DFT results

Q: What does transition-state theory on r²SCAN+rVV10 with RPBE's prefactor give for a single Cu adatom on Mo-substituted Co(0001) (Mo in 1/4 of the top layer) (remark: not checked against measurements; the added element's arrangement is assumed)?
A: The jump rate per path along the easiest diffusion direction at 25 °C is 2.1e+06 s⁻¹, the jump rate per path along the easiest diffusion direction at 100 °C is 3.2e+07 s⁻¹, the jump rate per path along the easiest diffusion direction at 250 °C is 7.4e+08 s⁻¹ and the jump rate per path along the easiest diffusion direction at 400 °C is 4.2e+09 s⁻¹.

Task: estimate the transition-state theory on PBEsol with r²SCAN+rVV10's prefactor result for a single Co adatom on Ta-substituted Ru(0001) (Ta in 1/4 of the top layer) (remark: not checked against measurements; the added element's arrangement is assumed).
Answer: jump rate per path along the easiest diffusion direction at 25 °C 330 s⁻¹, jump rate per path along the easiest diffusion direction at 100 °C 34000 s⁻¹, jump rate per path along the easiest diffusion direction at 250 °C 6.5e+06 s⁻¹ and jump rate per path along the easiest diffusion direction at 400 °C 1.2e+08 s⁻¹

Q: What does transition-state theory on RPBE with PBEsol's prefactor give for a single Mo adatom on W(110) with Cr in a quarter of its top layer (remark: not checked against measurements; the slab's magnetism may be an artefact; the added element's arrangement is assumed)?
A: The jump rate per path along the easiest diffusion direction at 25 °C is 9.6e-09 s⁻¹, the jump rate per path along the easiest diffusion direction at 100 °C is 0.00012 s⁻¹, the jump rate per path along the easiest diffusion direction at 250 °C is 5.4 s⁻¹ and the jump rate per path along the easiest diffusion direction at 400 °C is 2100 s⁻¹.

Task: estimate the transition-state theory on r²SCAN+rVV10 result for a single molybdenum adatom on copper (110) subjected to 1.5% in-plane biaxial compression (remark: not checked against measurements; the adatom is metastable, as it's lower once it enters or rearranges the surface; functionals disagree on its spin).
Answer: jump rate per path along the easiest diffusion direction at 25 °C 6.5e+09 s⁻¹, jump rate per path along the easiest diffusion direction at 100 °C 1.9e+10 s⁻¹ and jump rate per path along the easiest diffusion direction at 250 °C 6.9e+10 s⁻¹

Q: What does transition-state theory on HSE06//r²SCAN+rVV10 with r²SCAN+rVV10's prefactor give for a single Mo adatom on monolayer MoSe₂ (remark: the same calculation in r2SCAN+rVV10 missed its lab check on barriers; functionals disagree on its spin; only a scale, as the barrier is under 3 kT)?
A: The jump rate per path along the easiest diffusion direction at 100 °C is 1.2e+11 s⁻¹, the jump rate per path along the easiest diffusion direction at 250 °C is 2.8e+11 s⁻¹ and the jump rate per path along the easiest diffusion direction at 400 °C is 4.5e+11 s⁻¹.

Task: estimate the transition-state theory on PBEsol with r²SCAN+rVV10's prefactor result for one adsorbed Ni atom on an Ag(111) substrate (remark: the same calculation in r2SCAN+rVV10 missed its lab check on barriers; only a scale, as the barrier is under 3 kT).
Answer: jump rate per path along the easiest diffusion direction at 25 °C 1.1e+11 s⁻¹, jump rate per path along the easiest diffusion direction at 100 °C 2e+11 s⁻¹, jump rate per path along the easiest diffusion direction at 250 °C 3.9e+11 s⁻¹ and jump rate per path along the easiest diffusion direction at 400 °C 5.7e+11 s⁻¹

Task: estimate the transition-state theory on RPBE with PBEsol's prefactor result for one adsorbed Au atom on an Ti(0001) substrate (remark: the same calculation in r2SCAN+rVV10 missed its lab check on barriers; only a scale, as the barrier is under 3 kT).
Answer: jump rate per path along the easiest diffusion direction at 250 °C 1.8e+11 s⁻¹ and jump rate per path along the easiest diffusion direction at 400 °C 2.9e+11 s⁻¹

Q: What does transition-state theory on HSE06//r²SCAN+rVV10 with r²SCAN+rVV10's prefactor give for a lone oxygen adatom on otherwise adsorbate-free β-Si₃N₄(0001) (remark: the same calculation in r2SCAN+rVV10 missed its lab check on barriers; the surface is metastable, as it has a lower form)?
A: The jump rate per path along the easiest diffusion direction at 25 °C is 5.7e-11 s⁻¹, the jump rate per path along the easiest diffusion direction at 100 °C is 2.6e-06 s⁻¹, the jump rate per path along the easiest diffusion direction at 250 °C is 0.54 s⁻¹ and the jump rate per path along the easiest diffusion direction at 400 °C is 480 s⁻¹.

Task: estimate the transition-state theory on HSE06//r²SCAN+rVV10 with r²SCAN+rVV10's prefactor result for a single Cu adatom on monolayer 1T-SnS2 (remark: the same calculation in r2SCAN+rVV10 missed its lab check on barriers; may depend on the cell and k-mesh).
Answer: jump rate per path along the easiest diffusion direction at 25 °C 100 s⁻¹, jump rate per path along the easiest diffusion direction at 100 °C 15000 s⁻¹, jump rate per path along the easiest diffusion direction at 250 °C 4.7e+06 s⁻¹ and jump rate per path along the easiest diffusion direction at 400 °C 1.1e+08 s⁻¹

Q: What does transition-state theory on HSE06//r²SCAN+rVV10 with r²SCAN+rVV10's prefactor give for a lone Cu adatom on an octahedrally coordinated (1T) PtSe₂ monolayer (remark: the same calculation in r2SCAN+rVV10 missed its lab check on barriers; may depend on the cell and k-mesh)?
A: The jump rate per path along the easiest diffusion direction at 25 °C is 8.8e+09 s⁻¹, the jump rate per path along the easiest diffusion direction at 100 °C is 2.6e+10 s⁻¹ and the jump rate per path along the easiest diffusion direction at 250 °C is 8.8e+10 s⁻¹.

Task: estimate the transition-state theory on r²SCAN+rVV10 result for a single Pb adatom on monolayer MoS₂ (remark: this method missed its lab check on barriers; the prefactor is assumed, and may be tenfold off; only a scale, as the barrier is under 3 kT).
Answer: jump rate per path along the easiest diffusion direction at 400 °C 8.9e+11 s⁻¹

Q: What does transition-state theory on RPBE with r²SCAN+rVV10's prefactor give for one adsorbed Ru atom on an Au(111) substrate (remark: the same calculation in r2SCAN+rVV10 missed its lab check on barriers; only a scale, as the barrier is under 3 kT)?
A: The jump rate per path along the easiest diffusion direction at 25 °C is 1.4e+11 s⁻¹, the jump rate per path along the easiest diffusion direction at 100 °C is 2.5e+11 s⁻¹, the jump rate per path along the easiest diffusion direction at 250 °C is 4.8e+11 s⁻¹ and the jump rate per path along the easiest diffusion direction at 400 °C is 6.9e+11 s⁻¹.

Q: What does transition-state theory on PBEsol with r²SCAN+rVV10's prefactor give for a single Ru adatom on Zr-substituted Ta(110) (Zr in 1/4 of the top layer) (remark: not checked against measurements; the added element's arrangement is assumed)?
A: The jump rate per path along the easiest diffusion direction at 25 °C is 5.9e-11 s⁻¹, the jump rate per path along the easiest diffusion direction at 100 °C is 2.1e-06 s⁻¹, the jump rate per path along the easiest diffusion direction at 250 °C is 0.33 s⁻¹ and the jump rate per path along the easiest diffusion direction at 400 °C is 250 s⁻¹.

Task: estimate the transition-state theory on r²SCAN+rVV10 with PBEsol's prefactor result for a single adsorbed Rh atom on Rh(111) surface-alloyed with Cr to 25% of the top layer (remark: not checked against measurements; the program warned about an electronic state; the added element's arrangement is assumed).
Answer: jump rate per path along the easiest diffusion direction at 25 °C 6e+08 s⁻¹, jump rate per path along the easiest diffusion direction at 100 °C 3.1e+09 s⁻¹, jump rate per path along the easiest diffusion direction at 250 °C 2e+10 s⁻¹ and jump rate per path along the easiest diffusion direction at 400 °C 5.5e+10 s⁻¹

Task: estimate the transition-state theory on r²SCAN+rVV10 result for an isolated Cu adatom on Ir(111) under 1.5% biaxial tensile strain (remark: not checked against measurements; the program warned about an electronic state; only a scale, as the barrier is under 3 kT).
Answer: jump rate per path along the easiest diffusion direction at 400 °C 1.2e+11 s⁻¹

Q: What does transition-state theory on r²SCAN+rVV10 give for an isolated Ru adatom on the clean (010) surface of NiSi (space group Pnma, shortest axis b) (remark: this method missed its lab check on barriers; probably depends on the cell's size; the thin slab distorts; the surface is metastable, as it has a lower form)?
A: The jump rate per path along the easiest diffusion direction at 25 °C is 7.4e-20 s⁻¹, the jump rate per path along the easiest diffusion direction at 100 °C is 1.9e-13 s⁻¹, the jump rate per path along the easiest diffusion direction at 250 °C is 3.9e-06 s⁻¹ and the jump rate per path along the easiest diffusion direction at 400 °C is 0.044 s⁻¹.

Q: What does transition-state theory on PBEsol with r²SCAN+rVV10's prefactor give for a single Ir adatom on Mo(110) under 3% of biaxial compression (remark: not checked against measurements)?
A: The jump rate per path along the easiest diffusion direction at 25 °C is 0.0067 s⁻¹, the jump rate per path along the easiest diffusion direction at 100 °C is 5.1 s⁻¹, the jump rate per path along the easiest diffusion direction at 250 °C is 9800 s⁻¹ and the jump rate per path along the easiest diffusion direction at 400 °C is 650000 s⁻¹.

Q: What does transition-state theory on r²SCAN+rVV10 give for one adsorbed F atom on an Al(111) substrate (remark: this method missed its lab check on barriers)?
A: The jump rate per path along the easiest diffusion direction at 25 °C is 3.4e+08 s⁻¹, the jump rate per path along the easiest diffusion direction at 100 °C is 2.1e+09 s⁻¹, the jump rate per path along the easiest diffusion direction at 250 °C is 1.6e+10 s⁻¹ and the jump rate per path along the easiest diffusion direction at 400 °C is 5e+10 s⁻¹.

Q: What does transition-state theory on HSE06//r²SCAN+rVV10 with r²SCAN+rVV10's prefactor give for a single In adatom on bare InAs(110) (remark: the same calculation in r2SCAN+rVV10 missed its lab check on barriers)?
A: The jump rate per path along the easiest diffusion direction at 25 °C is 1.8e+09 s⁻¹, the jump rate per path along the easiest diffusion direction at 100 °C is 6.8e+09 s⁻¹ and the jump rate per path along the easiest diffusion direction at 250 °C is 3.1e+10 s⁻¹.

Q: What does transition-state theory on RPBE give for a single Au atom adsorbed on TiN(111) with a complete O overlayer at the bulk-continuation N sites (remark: the same calculation in r2SCAN+rVV10 missed its lab check on barriers; the adatom is metastable, as it's lower once it enters or rearranges the surface; an idealized termination; the prefactor is assumed, and may be tenfold off; only a scale, as the barrier is under 3 kT)?
A: The jump rate per path along the easiest diffusion direction at 25 °C is 7.3e+11 s⁻¹, the jump rate per path along the easiest diffusion direction at 100 °C is 1.4e+12 s⁻¹, the jump rate per path along the easiest diffusion direction at 250 °C is 3.2e+12 s⁻¹ and the jump rate per path along the easiest diffusion direction at 400 °C is 5.4e+12 s⁻¹.

Task: estimate the transition-state theory on PBEsol with r²SCAN+rVV10's prefactor result for an isolated Mg adatom on the bare MgO(100) surface (remark: the same calculation in r2SCAN+rVV10 missed its lab check on barriers).
Answer: jump rate per path along the easiest diffusion direction at 25 °C 8.9e+08 s⁻¹, jump rate per path along the easiest diffusion direction at 100 °C 6.9e+09 s⁻¹, jump rate per path along the easiest diffusion direction at 250 °C 7.2e+10 s⁻¹ and jump rate per path along the easiest diffusion direction at 400 °C 2.6e+11 s⁻¹

Q: What does transition-state theory on r²SCAN+rVV10 give for an isolated Rh adatom on the bare InP(110) surface (remark: this method missed its lab check on barriers; it lies within the top layers, so is no ordinary adatom)?
A: The jump rate per path along the easiest diffusion direction at 25 °C is 21000 s⁻¹, the jump rate per path along the easiest diffusion direction at 100 °C is 850000 s⁻¹, the jump rate per path along the easiest diffusion direction at 250 °C is 5.9e+07 s⁻¹ and the jump rate per path along the easiest diffusion direction at 400 °C is 6.2e+08 s⁻¹.

Task: estimate the transition-state theory on r²SCAN+rVV10 with PBEsol's prefactor result for one adsorbed F atom on an Pd(111) substrate (remark: this method missed its lab check on barriers; the slab's magnetism may be an artefact).
Answer: jump rate per path along the easiest diffusion direction at 25 °C 8.2e+09 s⁻¹, jump rate per path along the easiest diffusion direction at 100 °C 3.3e+10 s⁻¹, jump rate per path along the easiest diffusion direction at 250 °C 1.6e+11 s⁻¹ and jump rate per path along the easiest diffusion direction at 400 °C 3.9e+11 s⁻¹

Q: What does transition-state theory on rev-vdW-DF2 with r²SCAN+rVV10's prefactor give for a lone Mo adatom on an octahedrally coordinated (1T) HfS₂ monolayer (remark: the same calculation in r2SCAN+rVV10 missed its lab check on barriers; assumes that the spin changes freely along the path)?
A: The jump rate per path along the easiest diffusion direction at 25 °C is 9.4e-13 s⁻¹, the jump rate per path along the easiest diffusion direction at 100 °C is 9.2e-08 s⁻¹, the jump rate per path along the easiest diffusion direction at 250 °C is 0.045 s⁻¹ and the jump rate per path along the easiest diffusion direction at 400 °C is 65 s⁻¹.